Calculated properties

With ωB97M(2)//PBE0-D3(BJ), we obtain for the gas-phase reaction Al(dmap)(CH3)2 → Al(dmap)(CH3) + CH3 (dmap: 1-dimethylamino-2-propoxide) (remark: not checked against measurements) a reaction enthalpy at 298 K of 368.0 kJ/mol.

Calculations on the gas-phase reaction Hf(OEt)4 → Hf(OH)(OEt)3 + C2H4 with r2SCAN-D4//PBE0-D3(BJ) (remark: not checked against measurements) yield a reaction enthalpy at 298 K of 67.8 kJ/mol.